When tetragonal BrCl<sub>3</sub>Cs<sub>2</sub>Yb in I4mm is calculated with r2SCAN+rVV10, the formation energy from the elements is -2.4 eV atom⁻¹.
When monoclinic O<sub>6</sub>TaUYb<sub>2</sub> in C2/m is calculated with r2SCAN+U, the formation energy from the elements is -3.2 eV atom⁻¹.
When orthorhombic PdPtTa<sub>2</sub> in Cmmm is calculated with r²SCAN, the formation energy from the elements is -0.5 eV atom⁻¹.
When rhombohedral MnNi<sub>8</sub>Zr<sub>3</sub> in R3m is calculated with r²SCAN, the formation energy from the elements is -0.4 eV atom⁻¹.
When La5Sc4Sn4 in I4/m is calculated with r²SCAN, the formation energy from the elements is -0.7 eV atom⁻¹.
When orthorhombic HfMo<sub>14</sub>Ta in Cmmm is calculated with r²SCAN, the formation energy from the elements is -0.1 eV atom⁻¹.
We ran r²SCAN on orthorhombic Ba<sub>4</sub>PtSi<sub>3</sub> in Pmm2 and found that its formation energy from the elements is -0.6 eV atom⁻¹.
When hexagonal MoS<sub>6</sub>V<sub>3</sub> in P6<sub>3</sub>22 is calculated with r²SCAN, the formation energy from the elements is -1.0 eV atom⁻¹.
When Nb6WGa in Pm-3 is calculated with r²SCAN, the formation energy from the elements is -0.1 eV atom⁻¹.
We ran r²SCAN on Cu3In7 in Im-3m and found that its formation energy from the elements is 0.0 eV atom⁻¹.
When tetragonal yttrium fluoroselenide (YSeF) in P4/nmm is calculated with r²SCAN, the formation energy from the elements is -3.2 eV atom⁻¹.
When cubic BaO<sub>3</sub>Sc in Pm-3m is calculated with r²SCAN, the formation energy from the elements is -3.0 eV atom⁻¹.
We ran r²SCAN on monoclinic AgIn<sub>3</sub>Mg<sub>6</sub> in P2<sub>1</sub>/m and found that its formation energy from the elements is -0.1 eV atom⁻¹.
We ran r2SCAN+U on orthorhombic F<sub>3</sub>Fe<sub>5</sub>O<sub>7</sub> in Pmn2<sub>1</sub> and found that its formation energy from the elements is -1.7 eV atom⁻¹.
When Nb5As4 in I4/m is calculated with r²SCAN, the formation energy from the elements is -0.7 eV atom⁻¹.
When rhombohedral ordered Zr<sub>0.75</sub>Ti<sub>0.25</sub>Al<sub>2</sub> in R3m is calculated with r²SCAN, the formation energy from the elements is -0.5 eV atom⁻¹.